Computed values

t-HfO2 (space group P42/nmc) co-doped with 6.25% Al and 6.25% Gd on cation sites plus 3.12% compensating V_O per O site, stress-free, one quasi-random Hf28Al2Gd2O62 cell; r²SCAN+rVV10 (remark: the tetragonal cell is distorted, and is tetragonal only on average); effective number of nearest neighbors of Al 4.3; average bond length lav of Al 1.833 Å; effective number of nearest neighbors of Hf 6.6; average bond length lav of Hf 2.129 Å; effective number of nearest neighbors of Gd 6.9; average bond length lav of Gd 2.347 Å
HfO2 (polar orthorhombic Pca2₁) doped with Al on 12.5% of the cation sublattice and charge-balanced by vacancies on 3.12% of O sites, clamped to the polar phase's (001) plane at +2% biaxial strain, in its own lowest orientation, one quasi-random Hf28Al4O62 cell; r²SCAN+rVV10 (remark: the best-oriented polar phase is strongly distorted); effective number of nearest neighbors of Al 5.0; average bond length lav of Al 1.885 Å; effective number of nearest neighbors of Hf 6.1; average bond length lav of Hf 2.109 Å; effective number of nearest neighbors of O 3.0; average bond length lav of O 2.075 Å
layered hexagonal (held flat) Al0.67Sc0.33N with P on 4.17% of the anion sites, stress-free, one quasi-random Al32Sc16P2N46 cell; r²SCAN+rVV10; effective number of nearest neighbors of Al 4.4; average bond length lav of Al 1.976 Å; effective number of nearest neighbors of Sc 4.7; average bond length lav of Sc 2.133 Å; effective number of nearest neighbors of N 4.5; average bond length lav of N 2.014 Å
Sr/Ti co-doped rocksalt AlN with 8.33% Sr and 8.33% Ti on the cation sites, stress-free, one quasi-random Al40Sr4Ti4N48 cell; r²SCAN+rVV10; effective number of nearest neighbors of Al 5.5; average bond length lav of Al 2.036 Å; effective number of nearest neighbors of Ti 5.4; average bond length lav of Ti 2.049 Å; effective number of nearest neighbors of Sr 6.0; average bond length lav of Sr 2.340 Å
AlN:Ca,Zr (16.7 and 16.7 cat%, respectively), layered hexagonal structure with the layers fixed flat, clamped to the wurtzite phase's (0001) plane at 0% biaxial strain, one quasi-random Al32Ca8Zr8N48 cell; r²SCAN+rVV10; effective number of nearest neighbors of Al 3.4; average bond length lav of Al 1.857 Å; effective number of nearest neighbors of Ca 4.4; average bond length lav of Ca 2.213 Å; effective number of nearest neighbors of Zr 4.2; average bond length lav of Zr 2.059 Å